DFT results

Formula, Case, Method, Remark, Harmonic wavenumber [cm-1]
α-cristobalite SiO2(101) surface with 4.9 single silanol groups per nm², "band of the O-H stretch of OH bonded to Zn (one mode per cell) at the reacting site before the step Zn-O-H* + HfCl4 → Zn-O-HfCl3* + HCl (earlier: ZnMe2 binds at O-H and loses Me as CH4, then H2O replaces the grafted group's Me with OH, releasing CH4), lateral cell size 1.6 nm²", rev-vdW-DF2, such values missed their lab check in r2SCAN+rVV10, 3696